Calculated properties

When SrHCl3 (space group P21/c) is calculated with r2SCAN, the elastic stiffness C46 is -2.2 GPa.
When orthorhombic Co₃Ti₂Zr₃ (space group Cmcm, no. 63) is calculated with r2SCAN, the density of states at the Fermi level is 0.91 per eV per atom.
We ran r2SCAN on orthorhombic Al₂Ga₄Ca (space group Cmcm, no. 63) and found that its Ga 4s orbital occupancy per atom is 1.0, its mean energy of the filled gallium 4s states measured from the Fermi level is -7.05 eV, its Ga 4p orbital occupancy per atom is 2.4, its mean energy of the filled gallium 4p states measured from the Fermi level is -3.51 eV, its Al 3p orbital occupancy per atom is 2.0 and its mean energy of the filled aluminum 3p states measured from the Fermi level is -3.71 eV.
We ran r2SCAN on tetragonal InTl₄Y₅ (space group P4/mmm, no. 123) and found that its Y 4d orbital occupancy per atom is 2.0, its mean energy of the filled yttrium 4d states measured from the Fermi level is -2.06 eV, its Tl 6s orbital occupancy per atom is 1.3, its mean energy of the filled thallium 6s states measured from the Fermi level is -7.10 eV, its Tl 6p orbital occupancy per atom is 2.2 and its mean energy of the filled thallium 6p states measured from the Fermi level is -2.11 eV.
We ran r2SCAN on orthorhombic PtHo (space group Pnma, no. 62) and found that its total DOS at the Fermi energy calculated with SOC is 0.52 per eV per atom.
When Y3Cu2In9 (space group Immm) is calculated with r2SCAN, the R(450 nm) is 61 %, the R(550 nm) is 60 %, the R(633 nm) is 62 % and the R(650 nm) is 63 %.
We ran HSE06 on tetragonal ZnMgGeO₄ (space group P4₁22, no. 91) and found that its calculated E_gap is 4.2 eV.
When hexagonal PtMgCe (space group P-62m, no. 189) is calculated with r2SCAN, the ρλ figure of merit along the worst transport axis is 22.3 ×10⁻¹⁶ Ω m² and the transport spin polarization is -19 %.